DFT results

Task: estimate the r2SCAN meta-GGA result for Al6C3N2 in R-3m, #166.
Answer: magnetic moment 0.00 Bohr magnetons per atom

Q: What does r²SCAN+rVV10 give for GaSnTaS5 in P4/nmm, #129?
A: The magnetic moment is 0.00 Bohr magnetons per atom.

Q: What does r2SCAN meta-GGA give for Fe3CuAl6 in P4/mmm, #123?
A: The magnetic moment is 0.00 Bohr magnetons per atom.

Task: estimate the r²SCAN+U result for SrCoO2F in P21, #4.
Answer: magnetic moment 0.00 Bohr magnetons per atom

Task: estimate the r²SCAN+rVV10 result for ScAl4Bi4 in P4/mmm (remark: the magnetic order is undecided).
Answer: magnetic moment 0.06 Bohr magnetons per atom

Q: What does r2SCAN meta-GGA give for ThFeSi3 in I4mm, #107?
A: The magnetic moment is 0.00 Bohr magnetons per atom.

Q: What does r²SCAN+rVV10 give for AgZnAs in F-43m?
A: The magnetic moment is 0.00 Bohr magnetons per atom.

Task: estimate the r2SCAN meta-GGA result for Ga2B3 in C2/m, #12.
Answer: magnetic moment 0.00 Bohr magnetons per atom